First-principles data

Crystal  Case  Method  Remark  Quadrupole interaction constant C_Q of the ⁷¹Ga nucleus [MHz]
amorphous Ga2O3  Ga atom (bonded to 4 O at 1.80 to 1.89 Å) (the higher in coupling of 2 such), defect-free quenched configuration #3  HSE06 on r²SCAN geometries  such values missed their lab check; a learned potential made the glass  24.3
InGaZnO4 (amorphous, quench rate = 270 K/ps)  Ga atom (bonded to 4 O; 3.45 Å from the defect) at an O vacancy holding two H (charge +2; as one H on metal and a hydroxyl; the missing O was bonded to 2 Ga and 1 Zn; nearest metals Ga at 1.8 Å, Zn at 1.9 Å, Ga at 2.4 Å, In at 2.8 Å and Zn at 3.6 Å)  HSE06 on r²SCAN geometries  such values missed their lab check; a learned potential made the glass; includes a lasting rearrangement of the glass  -24.2